DFT results

Within r2SCAN, Zn5Ni5La2 (Pmmm) is found to have an average partial charge on lanthanum by Bader partitioning of 1.40 e, an average partial charge on nickel by Bader partitioning of -0.45 e and an average partial charge on zinc by Bader partitioning of -0.11 e.
Within r2SCAN+rVV10, ScPaSr2As4 (P2/m) is found to have an average partial charge on strontium by Bader partitioning of 1.41 e, an average partial charge on protactinium by Bader partitioning of 1.92 e, an average partial charge on scandium by Bader partitioning of 1.71 e and an average partial charge on arsenic by Bader partitioning of -1.61 e.
Y4PdGe3 (Pmm2) was studied in r2SCAN, where its average partial charge on yttrium by Bader partitioning equals 1.61 e, its average partial charge on palladium by Bader partitioning equals -1.74 e and its average partial charge on germanium by Bader partitioning equals -1.56 e.
Within r2SCAN+U, USrF6 (Fm-3m) is found to have an average partial charge on strontium by Bader partitioning of 1.76 e, an average partial charge on uranium by Bader partitioning of 2.88 e and an average partial charge on fluorine by Bader partitioning of -0.77 e.
YbRhCu (Imma) was studied in r2SCAN, where its average partial charge on ytterbium by Bader partitioning equals 1.33 e, its average partial charge on rhodium by Bader partitioning equals -1.01 e and its average partial charge on copper by Bader partitioning equals -0.31 e.
Within r2SCAN+rVV10, Bi3Mg3La (P63/m) is found to have an average partial charge on lanthanum by Bader partitioning of 1.55 e, an average partial charge on magnesium by Bader partitioning of 1.52 e and an average partial charge on bismuth by Bader partitioning of -2.04 e.
Within r2SCAN+rVV10, TiRb2P2 (Ibam) is found to have an average partial charge on rubidium by Bader partitioning of 0.77 e, an average partial charge on titanium by Bader partitioning of 1.57 e and an average partial charge on phosphorus by Bader partitioning of -1.55 e.
PuU2Na3N6 (C2/m) was studied in r2SCAN, where its average partial charge on sodium by Bader partitioning equals 0.84 e, its average partial charge on uranium by Bader partitioning equals 2.40 e, its average partial charge on plutonium by Bader partitioning equals 2.04 e and its average partial charge on nitrogen by Bader partitioning equals -1.56 e.
Within r2SCAN, Ru4LaP4 (P4/mmm) is found to have an average partial charge on lanthanum by Bader partitioning of 1.63 e, an average partial charge on ruthenium by Bader partitioning of -0.07 e and an average partial charge on phosphorus by Bader partitioning of -0.34 e.
Within r2SCAN, NiRu2PtAl4 (R-3m) is found to have an average partial charge on nickel by Bader partitioning of -1.26 e, an average partial charge on ruthenium by Bader partitioning of -2.28 e, an average partial charge on platinum by Bader partitioning of -2.53 e and an average partial charge on aluminum by Bader partitioning of 2.09 e.
C15 Pt2La was studied in r2SCAN, where its average partial charge on lanthanum by Bader partitioning equals 1.53 e and its average partial charge on platinum by Bader partitioning equals -0.77 e.
ZnBiAgF6 (P-31c) was studied in r2SCAN, where its average partial charge on silver by Bader partitioning equals 0.81 e, its average partial charge on bismuth by Bader partitioning equals 2.25 e, its average partial charge on zinc by Bader partitioning equals 1.51 e and its average partial charge on fluorine by Bader partitioning equals -0.76 e.
W2Mn21C6 (Fm-3m) was studied in r2SCAN, where its average partial charge on tungsten by Bader partitioning equals 0.15 e, its average partial charge on manganese by Bader partitioning equals 0.41 e and its average partial charge on carbon by Bader partitioning equals -1.49 e.
Within r2SCAN+rVV10, Rb3Tl2I5 (C2/m) is found to have an average partial charge on rubidium by Bader partitioning of 0.82 e, an average partial charge on thallium by Bader partitioning of 0.60 e and an average partial charge on iodine by Bader partitioning of -0.73 e.
AuRbCsH3 (P63/mmc) was studied in r2SCAN, where its average partial charge on cesium by Bader partitioning equals 0.78 e, its average partial charge on rubidium by Bader partitioning equals 0.79 e, its average partial charge on gold by Bader partitioning equals -0.34 e and its average partial charge on hydrogen by Bader partitioning equals -0.41 e.
Within r2SCAN+rVV10, SrK3Rb3I8 (R-3m) is found to have an average partial charge on rubidium by Bader partitioning of 0.82 e, an average partial charge on potassium by Bader partitioning of 0.83 e, an average partial charge on strontium by Bader partitioning of 1.55 e and an average partial charge on iodine by Bader partitioning of -0.81 e.